Computed values

Al2O3 on Si(001), O atom (bonded to 1 Si at 1.80 Å and 2 Al at 1.84 to 1.95 Å; 1.8 Å from the defect's centre; 1.6 Å into the amorphous Al2O3 from the interface) at a Si dangling bond (backed by two Si and one O) (charge +1; 0.1 Å into the Si from the interface) in a stack / PBEsol ΔSCF on HSE06 geometries (remark: atoms' shifts narrowly missed their lab check; one small model of the interface) / O 1s binding energy shift relative to the average inside the defect-free amorphous Al2O3 0.92 eV / initial-state contribution to the O 1s core-level shift relative to the mean line position inside defect-free amorphous Al2O3 1.80 eV / total minus initial-state O 1s BE shift, both measured from the mean line inside the amorphous Al2O3 with the defect absent -0.88 eV
diamond cubic Si in Fd-3m, Sn on Si's site next to interstitial Cu, net spin 0 μB at charge +1 and 1 μB at charge 0 / DFT-HSE06 (remark: depends on the cell's size; such energies were too low in their lab check) / E_em^vert (e⁻ capture, initial q = +1) 0.07 eV / E_abs for electron photoemission to the conduction band from q = 0 (vertical) 0.08 eV / classical (Franck-Condon) emission energy for radiative hole capture at charge 0 1.06 eV / vertical photoionization energy for hole emission from charge state +1 1.07 eV
amorphous In-Ga oxide (In:Ga = 1:1), O atom (bonded to 2 In and 1 Ga at 1.86 to 2.11 Å), defect-free, quenched sample 6 / LAK on r²SCAN geometries (remark: such values missed their lab check; a learned potential made the glass) / nuclear quadrupole coupling constant C_Q of ¹⁷O 4.13 MHz
IGZO (InGaZnO4) in P2/m, Os_Ga, Ga and Zn ordered in rows, charge 0, spin 3/2, about Cs symmetry, nucleus: O with 1 Ga at 1.84 Å, 1 Os at 1.96 Å and 1 Zn at 2.03 Å, 1.96 Å from the atom with the most spin, mean of 2 alike / DD-PBE0 on HSE06 geometries / ¹⁷O isotropic hyperfine coupling constant -13.0 MHz / ¹⁷O anisotropic hfi parameter (A∥ − a)/2 3.41 MHz / e²qQ/h for ¹⁷O 4.62 MHz / spin-up minus spin-down electron count in the atom's Voronoi cell 0.178 electrons
clean Mo(110), band of the bend of CH bonded to two C and two Mo (mixed with the C-C stretch of CH bonded to two C and two Mo; the 3rd highest in wavenumber of 7 such; 2 modes per cell) at the reacting site before the step C5H5* → C5H4* + H* (earlier: Cp is adsorbed alone), 1.1 nm² cell / r²SCAN+rVV10 (remark: such values missed their lab check in r2SCAN+rVV10) / harmonic vibrational frequency of the band's lowest mode 1223 1/cm / max. harmonic freq. in the band 1246 1/cm
gas-phase dissociative ionization e⁻ + IrMe(CO)3 → Ir(CO)3 + CH3⁺ + 2 e⁻ / CCSD(T)//ωB97X-D3(BJ) (remark: not checked against measurements) / thermodynamic threshold (T = 0 K) 12.67 eV
diffusion of the interstitial F along the coincidence interface of C54 TiSi2(001) with Si-terminated 3C-SiC(111), matched at 3:7 surface cells, rotated by 10.7°, SiC strained by 1.6% and 1%, with a the shortest axis and c the longest / DFT-PBEsol (remark: the same calculation in r2SCAN missed its lab check; an idealized interface; some host atoms leave their sites in the lowest form) / migration barrier along [110] 1.24 eV / in-plane diffusion barrier normal to [110] 1.24 eV / lowest-direction migration energy relative to bulk 0.95 eV / migration barrier in the easiest direction minus the bulk's, plus the segregation energy -0.87 eV
ZrSiO4 in I41/amd, N on O's site next to P on Si's site, charge 0, Cs symmetry, local vibrational mode: the highest of 2, mainly a stretch of P-N / PBEsol at r²SCAN's lattice (remark: its lab check passed, but had no case like this) / ω_harm 1159 1/cm